Computed values

PBEsol, at the excited state's structure predicts that perovskite ScGdO<sub>3</sub> has an energy gap from the Ce³⁺ 5d level up to the bottom of the conduction band of 0.47 eV.